ZnO (space group F-43m), +3% biaxial strain in the (111) plane, other dimensions held by rigid-ion Morse (force field) => energy relative to the unstrained cell 21.05 meV/atom, mean in-plane stress, positive in tension 8.974 GPa
intermetallic HfW (space group Pm-3m, #221), +2.4% (110) biaxial strain, out-of-plane dimension fixed by PET-OMAD-S (machine-learned potential) => energy relative to the unstrained cell 20.99 meV/atom, mean in-plane stress, positive in tension 7.476 GPa
lanthanum oxide La<sub>2</sub>O<sub>3</sub> (space group P6/mmm, #191), (0001) in-plane biaxial strain of -1% by DFT (PBE) => energy relative to the unstrained cell 2.478 meV/atom, mean in-plane stress, positive in tension -1.728 GPa
Ta2O5 (space group Cmmm), +1% biaxial strain in the (100) plane by PET-OMAD-S (machine-learned potential) => energy relative to the unstrained cell 4.005 meV/atom, mean in-plane stress, positive in tension 4.609 GPa
ordered Hg<sub>0.75</sub>Zn<sub>0.25</sub>Te (space group P-4m2, #115), (001) in-plane biaxial strain of +2.4% by AM05 => energy relative to the unstrained cell 5.002 meV/atom, mean in-plane stress, positive in tension 0.949 GPa
CoSbS (space group P213), -1.6% biaxial strain in the (001) plane by MACE-MPA-0+D3(BJ) (machine-learned potential) => energy relative to the unstrained cell 8.357 meV/atom, mean in-plane stress, positive in tension -5.305 GPa
Ge2CO2 (space group I-4m2), -2.4% biaxial strain in the (001) plane by PET-MAD-S 1.6+D3(BJ) (machine-learned potential) => energy relative to the unstrained cell 12.91 meV/atom, mean in-plane stress, positive in tension -7.497 GPa
hafnium titanium osmium arsenide HfTiOs<sub>2</sub>As<sub>2</sub> (space group Amm2, #38), (100) in-plane biaxial strain of -0.5% by DFT-LDA => energy relative to the unstrained cell 0.973 meV/atom, mean in-plane stress, positive in tension -1.963 GPa
CrMo3O12 (space group Pm), +1% uniaxial strain along [010] by r2SCAN+rVV10 => energy relative to the unstrained cell 0.803 meV/atom, uniaxial stress, positive in tension 2.157 GPa
ZrTi2N3 (space group P-3m1), +1.5% biaxial strain in the (0001) plane by PET-MAD-S 1.6 (machine-learned potential) => energy relative to the unstrained cell 5.494 meV/atom, mean in-plane stress, positive in tension 5.603 GPa
ordered Hf<sub>0.5</sub>Zr<sub>0.5</sub>O<sub>2</sub> (space group P-4m2, #115), (001) in-plane biaxial strain of +1.6% by DFT (r2SCAN) => energy relative to the unstrained cell 10.05 meV/atom, mean in-plane stress, positive in tension 9.101 GPa
gallium aluminum phosphide GaAl<sub>5</sub>P<sub>6</sub> (space group Cm, #8), (100) in-plane biaxial strain of +2% by GFN1-xTB (tight binding) => energy relative to the unstrained cell 5.227 meV/atom, mean in-plane stress, positive in tension 1.896 GPa